## orthorhombic SiP (Cmc21), sheet, 2 layers
rev-vdW-DF2 results
energy of cleavage: 0.33 J m⁻²

## 4H-SnS₂ (#186), two-dimensional (2D) nanosheet, thickness of 3 layers
PET-MAD-S 1.6+D3(BJ) (machine-learned potential) results
energy of cleavage: 0.31 J m⁻²

## α-SnO (P4/nmm), sheet, 1 layer
vdW-DF-cx results
energy of cleavage: 0.55 J m⁻²

## MoWO₆ (#26), two-dimensional (2D) nanosheet, layer number N = 1
r2SCAN+rVV10 results
remark: doubtful: it includes the strain energy of another functional's geometry
energy of cleavage: 0.42 J m⁻²

## MoSnS₄ (#12), two-dimensional (2D) nanosheet, layer number N = 1
PBE+D3(BJ) results
energy of cleavage: 0.44 J m⁻²

## 3R-WS₂, two-dimensional (2D) nanosheet, layer number N = 1
PBE+D3(BJ) results
energy of cleavage: 0.55 J m⁻²

## GaInSeTe (#156), two-dimensional (2D) nanosheet, thickness of 4 layers
PBE+D3(BJ) results
energy of cleavage: 0.34 J m⁻²

## Bi₃SbTe₆ (#6), two-dimensional (2D) nanosheet, layer number N = 1
PBE+D3(BJ) results
energy of cleavage: 0.45 J m⁻²

## GeH (P-3m1), sheet, 2 layers
rev-vdW-DF2 results
energy of cleavage: 0.17 J m⁻²

## VPtSe2Te2 (Cm), sheet, 2 layers
PBE+D3(BJ) results
energy of cleavage: 0.68 J m⁻²

## Mo₂S₃Se (#11), two-dimensional (2D) nanosheet, thickness of 2 layers
r2SCAN+rVV10 results
energy of cleavage: 0.38 J m⁻²

## rhombohedral graphite (C) (#166), two-dimensional (2D) nanosheet, thickness of 3 layers
PET-OMAD-S (machine-learned potential) results
remark: doubtful: it includes the strain energy of another functional's geometry
energy of cleavage: -0.04 J m⁻²